## SiB144O23 [P3m1], no spin
r²SCAN results
mass per unit volume: 2.61 g/cm3
cohesive energy: 6.39 eV atom⁻¹

## O1 Se2 Y2 [Pnma]
r²SCAN results
mass per unit volume: 5.31 g/cm3
cohesive energy: 6.02 eV atom⁻¹

## Nb4 O15 Sr5 [P$\bar{3}$c1]
r²SCAN results
mass per unit volume: 5.45 g/cm3
energy above the lowest-energy combination of other phases: -20 meV atom⁻¹
cohesive energy: 6.44 eV atom⁻¹
observed: Nb4 O15 Sr5 (phase not stated): density 5.49 g/cm³ (from XRD lattice parameters)

## B1 N2 Zr4 [Cmcm]
r²SCAN results
mass per unit volume: 6.72 g/cm3
energy above the lowest-energy combination of other phases: 56 meV atom⁻¹
cohesive energy: 6.85 eV atom⁻¹
DOS(E$_{F}$): 0.31 per eV per atom

## Cr2 Ge3 O12 [I$\bar{4}$]
r2SCAN+rVV10 results
mass per unit volume: 3.21 g/cm3
energy above the lowest-energy combination of other phases: 121 meV atom⁻¹
cohesive energy: 4.86 eV atom⁻¹

## NBT (NaBiTi$_{2}$O$_{6}$) [Amm2]
r²SCAN results
mass per unit volume: 5.89 g/cm3
cohesive energy: 5.63 eV atom⁻¹
observed: Na0.5Bi0.5TiO3 (alloy, rhombohedral perovskite, R3c): density 6.01 g/cm³ (ceramic, X-ray density, powder XRD Rietveld)

## Ba2TaN3 [C2/c]
r²SCAN results
mass per unit volume: 6.79 g/cm3
energy above the lowest-energy combination of other phases: -256 meV atom⁻¹
cohesive energy: 5.72 eV atom⁻¹

## Al26 As26 Mg1 Te1 [F$\bar{4}$3m]
r2SCANh results
mass per unit volume: 3.73 g/cm3
energy above the lowest-energy combination of other phases: 27 meV atom⁻¹

## Cs2 Ge3 In6 Te14 [P$\bar{3}$m1]
r2SCAN+rVV10 results
mass per unit volume: 5.22 g/cm3
energy above the lowest-energy combination of other phases: -9 meV atom⁻¹
cohesive energy: 3.09 eV atom⁻¹
observed: density 5.3 g/cm³ (trigonal, X-ray density)

## As1 Cs1 Mg1 [P4/nmm]
r²SCAN results
mass per unit volume: 4.13 g/cm3
energy above the lowest-energy combination of other phases: -137 meV atom⁻¹
cohesive energy: 2.59 eV atom⁻¹

## B1 Fe15 Pd44 [P4/m]
r²SCAN results
mass per unit volume: 10.71 g/cm3
energy above the lowest-energy combination of other phases: 39 meV atom⁻¹
cohesive energy: 4.40 eV atom⁻¹
DOS(E$_{F}$): 0.43 per eV per atom

## Al1 Sb1 Se2 Zn2 [Imm2]
r²SCAN results
mass per unit volume: 4.86 g/cm3
energy above the lowest-energy combination of other phases: 22 meV atom⁻¹
cohesive energy: 2.99 eV atom⁻¹

## Ni1 Sb3 Y3 [P4/nmm]
PBEsol results
mass per unit volume: 6.52 g/cm3
energy above the lowest-energy combination of other phases: 40 meV atom⁻¹
DOS(E$_{F}$): 0.23 per eV per atom

## B1 F7 Sn2 [P2$_{1}$/m], nonmagnetic calculation
r2SCAN+rVV10 results
mass per unit volume: 4.20 g/cm3
cohesive energy: 4.67 eV atom⁻¹

## C1 N2 Ta6 [P$\bar{3}$1m]
PBEsol results
mass per unit volume: 15.67 g/cm3
energy above the lowest-energy combination of other phases: 18 meV atom⁻¹
DOS(E$_{F}$): 0.32 per eV per atom

## HfMo8Al [C2/m]
r²SCAN results
mass per unit volume: 10.10 g/cm3
energy above the lowest-energy combination of other phases: 103 meV atom⁻¹
cohesive energy: 5.55 eV atom⁻¹
DOS(E$_{F}$): 0.62 per eV per atom